Nb2Ni14Ta2TeTi (space group I-4m2) by r2SCAN => heat of formation -0.33 eV atom⁻¹
F2GdKO (space group Pnma), (001) surface by r2SCAN (remark: perhaps lowered by a distortion) => surface formation energy 0.52 J m⁻²
N4NaTaTi2 (space group P6_3/mmc) by r2SCAN => volume 10.5 Å3/atom
Ir5Al8 (space group Pm-3m), (110) surface, slab: large by r2SCAN => adsorption energy E_ads of F at the r2SCAN level -2.22 eV
Ni3Ti-type HfPd3 by r2SCAN => D_calc 13.10 g/cc, decomposition energy (negative if stable) -121 meV per atom, cohesive energy per atom 5.55 eV atom⁻¹, total density of states (TDOS) at E_F 0.15 per eV per atom
AlSb (space group P4_2/mnm) by r2SCAN => modulus of elasticity in shear 19 GPa, Young's modulus (Y) 49 GPa [experimental value: AlSb (F-43m): shear modulus = 32.5 GPa (isotropic average); AlSb (zincblende, F-43m): Young's modulus = 79.4 GPa (isotropic polycrystal average)]
Zn3BeS4 (space group R3m) by DD-r²SCANH with spin-orbit coupling => theoretical E_g 4.42 eV
BaClO3V (space group Pnma) by HSE06 => theoretical E_g 3.64 eV